First-principles data

compound, symmetry, case, functional, result
strontium phosphide Sr3P4, "Fdd2, No. 43", "(010) surface plane, 12.9 Å film", r2SCAN, average nearest-neighbor distance 2.582 Å; distance between the top and bottom atomic planes of the slab 11.43 Å; shortest interatomic contact 2.219 Å
zirconium titanium niobium nitride Zr2Ti2NbN5, "C2/m, No. 12", "(100) surface plane, 17.9 Å film", PBEsol, average nearest-neighbor distance 2.091 Å; distance between the top and bottom atomic planes of the slab 16.67 Å; shortest interatomic contact 1.904 Å
CoAuCuIn intermetallic, "F-43m, No. 216", "(110) surface plane, 6.4 Å film", LDA, average nearest-neighbor distance 2.582 Å; distance between the top and bottom atomic planes of the slab 4.722 Å; shortest interatomic contact 2.527 Å
aluminum arsenide AlAs, -, "(110) surface plane, 16.1 Å film", r2SCAN, average nearest-neighbor distance 2.442 Å; distance between the top and bottom atomic planes of the slab 14.48 Å; shortest interatomic contact 2.416 Å
hafnium titanium niobium nitride HfTiNbN3, "Imm2, No. 44", "(010) surface plane, 8.7 Å film", PBEsol, average nearest-neighbor distance 2.125 Å; distance between the top and bottom atomic planes of the slab 6.833 Å; shortest interatomic contact 2.081 Å
tantalum tungsten silicide TaWSi4, "Cmmm, No. 65", "(100) surface plane, 9.1 Å film", PBEsol, average nearest-neighbor distance 2.577 Å; distance between the top and bottom atomic planes of the slab 7.016 Å; shortest interatomic contact 2.493 Å
ZrTi2 intermetallic, "P-6m2, No. 187", "(11-20) surface plane, 4.7 Å film", r2SCAN, average nearest-neighbor distance 2.757 Å; distance between the top and bottom atomic planes of the slab 2.986 Å; shortest interatomic contact 2.725 Å
NbW4 intermetallic, "R-3m, No. 166", "(0001) surface plane, 4.6 Å film", PBE, average nearest-neighbor distance 2.506 Å; distance between the top and bottom atomic planes of the slab 3.173 Å; shortest interatomic contact 2.445 Å
HfGe2TiO8, I-4, -, PBEsol, average nearest-neighbor distance 1.828 Å; lattice parameter along the a axis 4.776 Å; lattice constant c 10.36 Å
IrCuAl2, -, "(110) film, about 8 Å thick, with Co for the outermost Al", PBEsol, average nearest-neighbor distance 2.466 Å; vertical distance between the top and bottom atoms 6.347 Å; nearest-neighbour separation between a substitutional atom and the host film 2.482 Å
Al4N3P(11-20) surface, "P3m1, No. 156", 6.5 Å film, PBEsol, average nearest-neighbor distance 1.888 Å; distance between the top and bottom atomic planes of the slab 6.421 Å; shortest interatomic contact 1.777 Å
ordered AlP0.4As0.6(11-20) surface, "R3m, No. 160", 6.0 Å film, PBE, average nearest-neighbor distance 2.407 Å; distance between the top and bottom atomic planes of the slab 4.536 Å; shortest interatomic contact 2.333 Å
BAlNP(11-20) surface, "R3m, No. 160", 7.9 Å film, PBEsol, average nearest-neighbor distance 1.708 Å; distance between the top and bottom atomic planes of the slab 6.819 Å; shortest interatomic contact 1.423 Å
IrPtGeSi(010) surface, "P2_1/m, No. 11", 3.7 Å film, PBE, average nearest-neighbor distance 2.378 Å; distance between the top and bottom atomic planes of the slab 3.040 Å; shortest interatomic contact 2.335 Å
LiFeO2, I41/amd, "(001) surface, 4.1 Å film", PBEsol, average nearest-neighbor distance 1.995 Å; distance between the top and bottom atomic planes of the slab 2.256 Å; shortest interatomic contact 1.994 Å
MgTe, F-43m, "(110) surface, 4.6 Å film", PBE, average nearest-neighbor distance 2.735 Å; distance between the top and bottom atomic planes of the slab 2.730 Å; shortest interatomic contact 2.735 Å